Calculated properties

- SnS2 in R-3m, Sc substituting for Sn (site 2 of 2), 1 in 12: DFT-LDA (remark: doubtful) net spin magnetization integrated over the cell 0.425 μB, maximum local spin moment 0.049 μB
- BaPt2Zn2 in I4/mmm, #139: AM05 (remark: doubtful: it includes the strain energy of another functional's geometry) enthalpy of formation -0.53 eV atom⁻¹
- Sc4Cu3AuGa4 in Pm, #6: DFT-LDA (remark: doubtful: it includes the strain energy of another functional's geometry) ΔE_mix vs. Pnma ScCuGa and Pnma ScAuGa 6.224 meV/atom
- NbW2MoS8 in Imm2, #44, point defect Ga_W, sublattice concentration 1/4: rev-vdW-DF2 (remark: doubtful: it includes the strain energy of another functional's geometry) substitution energy 4.48 eV
- HfTaGe in I4/mmm, #139: r²SCAN electronic DOS in a window of about ±0.2 eV centered on the Fermi energy 0.378 states/eV per atom
- ordered Ge0.5Si0.5O2(001) in P2_1/c, #14, 4.7 Å thick: r²SCAN nearest-neighbor distance averaged over all atoms 1.644 Å, vertical distance between the film's topmost and bottommost nuclei 3.986 Å, minimum atomic pair distance r_min 1.604 Å
- ZnTiF6 (zinc hexafluorotitanate) in R-3, #148, point defect Cd_Zn, sublattice concentration 1/4: mTASK calculated largest gap near E_F 5.339 eV, calculated HOMO-LUMO energy gap ΔE_HL 5.339 eV
- WO3 in P63/mcm: SCAN+rVV10 calculated largest gap near E_F 1.475 eV, calculated HOMO-LUMO energy gap ΔE_HL 1.475 eV; vs experimental value: WO3 (monoclinic, P21/c): band gap = 2.8 eV